DD-RSH-CAM gives Si on O's site in ferroelectric LiNbO3 (space group R3c) (remark: an unsure finite-size correction) a (+4/+6) thermodynamic transition level above the valence band edge of 4.90 eV and a (+4/+6) thermodynamic transition level below the conduction band edge of 1.39 eV.
r²SCAN+rVV10//rev-vdW-DF2 predicts that the decomposition of surface-bound CCHCHCO to surface-bound CCHCHC and oxygen adatom on Ni(111) (remark: not checked against measurements) has a reaction energy for separately adsorbed reactants and products of -0.48 eV.
r²SCAN (VASP) gives Si substituting for Sc at the (111) antiphase boundary in scandium trialuminide (space group Pm-3m, cubic) (R = 1/2[1-10]) a QTAIM charge of Si in the site adjacent to the fault plane of -1.5 e, a d_min(Si–Al) at the site closest to the fault plane of 2.731 Å, a distance of the Si atom from its nominal position when occupying the site nearest the fault plane of 0.38 Å, a Q_Bader(Si), far from the fault of -1.6 e, a shortest nearest-neighbour distance d(Si–Al) at a site remote from the fault of 2.631 Å and a Si off-site displacement (far from the fault plane) of 0.35 Å.
PW6B95-D3(BJ)//ωB97X-D3(BJ) predicts that the addition OsO4(g) + NH3(g) → OsO3(NH2)(OH)(g) (remark: not checked against measurements) has a Δ‡H at 298 K (singlet PES, referenced to separated reactants) of 123.2 kJ mol⁻¹.
transition-state theory on r²SCAN+rVV10 gives the reaction O-H* + B2H6 → O-BH2* + BH3* + H2 (with further changes of bonds) on methylated amorphous SiO2 as a model for SiOCH, with 2.8 Si–CH3 nm⁻² and 1.4 OH nm⁻² (10 Pa gas pressure, 1.45 nm² cell) (remark: this method missed its lab check on sticking probabilities; one patch of a glass that a learned potential made; other bonds change too; the slab may have a lower form) an Arrhenius activation energy of the reaction from the adsorbed state at 250 °C of 1.07 eV, a base-10 logarithm of the Arrhenius A factor for reaction from the adsorbed precursor state in s⁻¹ at 250 °C of 11.7, a log10(k/s⁻¹) from the adsorbed state at 250 °C of 1.4, a lg(k_rev/s⁻¹), T = 250 °C of 3.7 and a log10 of the reaction probability at 250 °C of -10.7.
r²SCAN predicts that interstitial Na at the (110) antiphase boundary in indium monophosphide (space group F-43m, cubic) (with an in-plane translation away from the ideal structure, q = +1) has a Bader charge on Na at the most stable fault site of 0.80 e, a nearest-neighbour distance of Na at the lowest-energy site in the fault of 2.742 Å, a Q_Bader(Na), far from the fault of 0.80 e and a d_NN(Na) far from the fault of 2.601 Å.
r²SCAN predicts that an O atom (bonded to 2 In, 1 Ga and 1 Zn; 2.83 Å from the defect) at an O vacancy (charge +2; the missing O was bonded to 4 In; nearest metals In at 2.3 Å, In at 2.3 Å, In at 2.6 Å, In at 2.6 Å and In at 3.3 Å) in amorphous In-Ga-Zn-O (In:Ga:Zn = 4:2:3) (remark: not checked against measurements; a learned potential made the glass; without the cell's charged background, about 0.2 eV higher per unit of positive charge; with the core hole its sign may differ) has an initial-state oxygen 1s core-electron binding energy minus its mean value in the film without defects of 0.12 eV and an O 1s binding energy shift in the initial-state approximation, relative to the same atom without the defect of 0.26 eV.
r²SCAN+rVV10 predicts that SF6 on TiN(111) capped by 1 ML O in the N lattice sites of the next layer (undissociated, 1.08 molecules/nm²) (remark: not checked against measurements; an idealized termination; at best metastable, as a reacted form is lower in r2SCAN+rVV10) has an E_ad (negative values indicate attraction to the surface) of -0.27 eV.
HSE gives Si incorporated on the Ge sublattice paired with the Ge vacancy in rutile germanium oxide (lowest formation energy configuration for each q) (remark: the supercell may bias an open shell's anisotropy; not checked against measurements) an ε(-2/-3) − E_VBM at ΔV/V = -1.5% (hydrostatic) of 1.793 eV, an ε(-2/-3) − E_VBM at ΔV/V = +1.5% (hydrostatic) of 1.733 eV, a defect level E(-2/-3) − E_v, (001) biaxial strain of -2% of 1.818 eV, a defect level E(-2/-3) − E_v, (001) biaxial strain of +2% of 1.723 eV, an ε(-2/-3) − E_VBM for the lowest-energy orientation under [100] uniaxial stress at -1% strain of 1.785 eV and an ε(-2/-3) − E_VBM for the lowest-energy orientation under [100] uniaxial stress at +1% strain of 1.772 eV.
vdW-DF2 predicts that HBr on clean Ti(0001) (undissociated, 0.84 molecules/nm²) (remark: at best metastable, as a reacted form is lower in r2SCAN+rVV10) has a shortest interfacial Br-Ti bond, adsorbate Br to substrate Ti of 2.80 Å.
HSE06 on r²SCAN geometries predicts that Ia-3 In2O3 containing 1.9×10²¹ Cl atoms/cm³ in place of 4.17% of the O atoms (neutral dopants in a periodic supercell, undoped r2SCAN lattice parameters, without SOC) (remark: not checked against measurements) has a ΔE on doping of the lowest split VBM level of -0.104 eV, a spectral weight in the lowest-energy level arising from valence band edge splitting of 15 %, a ΔE on doping of the 2nd-lowest split VBM level of -0.046 eV and a spectral weight of the second-lowest VBM-derived level of 76 %.
r²SCAN+rVV10 predicts that the reaction S(g) → S(surface) on Al(110) surface carrying 8.9 adsorbed sulfur atoms per nm², with no termination before adsorption (periodic surface cell, 0.90 nm² in area) (remark: this method missed its lab check; a rebuilt layer, which a real surface needn't reach) has an average reaction energy from zero to this coverage of -5.12 eV.
rev-vdW-DF2 predicts that Si substituting for Sn in free-standing monolayer 1T-SnS2 (remark: such values missed their lab check) has a (0/+2) thermodynamic transition level above the valence band edge of -0.11 eV, a (0/+2) thermodynamic transition level below the conduction band edge of 1.59 eV and an ε(+2/0) vs. vacuum of -7.05 eV.
r²SCAN+rVV10 predicts that a pseudomorphic Co film on Pt(111) has an in-plane biaxial strain relative to the film's own bulk hcp (0001) (positive = tensile) of 12.7 %.
ωB97M-V/SMD//B3LYP-D4 gives the rupture of the Si–N linkage of Si(NH2)3–NH2 (a molecular model of silicon nitride) on reaction with the F⁻ ion in water (extra explicit waters: 3, etchant: 1 M, mechanism: associative) (remark: this method missed its lab check; ωB97M-V's Si-N barriers are far below those from measured etch rates) a gas-phase electronic contribution to ΔG‡ at 25 °C of -33.3 kJ mol⁻¹, a continuum solvation contribution to ΔG‡ at 25 °C of 29.2 kJ mol⁻¹, a zero-point component ΔE_ZPE of the Gibbs activation energy at 25 °C of 17.0 kJ mol⁻¹, a thermal correction to ΔH‡ at 25 °C (ZPE not included) of -6.9 kJ mol⁻¹ and an entropic contribution (−TΔS‡) to the Gibbs free energy of activation at 25 °C of 68.0 kJ mol⁻¹.
ωB97M-V/C-PCM//B3LYP-D4 predicts that the cleavage of the Hf–O bond by HBr in water for the Hf(OH)3-OHf(OH)3 cluster model of HfO2 (via initial addition of the incoming ligand to the metal, 1 M etchant as a preformed complex, 3 added explicit waters) (remark: this method missed its lab check; the metal has fewer neighbors than in many solids, so may react far more easily than its film; the metal may hold too few waters; ωB97M-V's barriers on metals are below measured ones; forms with a further bridge, which can be much lower, were left out) has an overall free-energy barrier ΔG‡ (25 °C, largest climb from the reactants or any earlier minimum) of 62.1 kJ mol⁻¹ and a lg(k/s⁻¹) per bond from Eyring theory at 25 °C and c(preassociated etchant) = 1 mol/L of 1.9.